elementary step CH3CCCCH3* + O* → CH3CCCCH2* + OH* on Mo(110) | harmonic transition-state theory on optB88-vdW//rev-vdW-DF2 (remark: the same calculation in rev-vdW-DF2 missed its lab check on barriers) | log10 k_fwd (s⁻¹ per site, unit coverages) at 200 °C: -2.6 | log10 k_fwd (s⁻¹ per site, unit coverages) at 300 °C: 0.0 | log10 k_fwd (s⁻¹ per site, unit coverages) at 400 °C: 1.9 | 300 °C reverse rate constant per site at unit coverages, log10(k/s⁻¹): 8.9
cyclo[C(CH2CH3)(O)CCCHCH]* + * → cyclo[C(CH2CH3)(O)CCCCH]* + H* over Ru(10-15) | harmonic transition-state theory on rev-vdW-DF2 (remark: this method missed its lab check on barriers) | 200 °C forward rate constant, log10(k/s⁻¹): 6.8 | 300 °C forward rate constant, log10(k/s⁻¹): 7.9 | 400 °C forward rate constant, log10(k/s⁻¹): 8.8 | 300 °C reverse rate constant per site at unit coverages, log10(k/s⁻¹): 6.9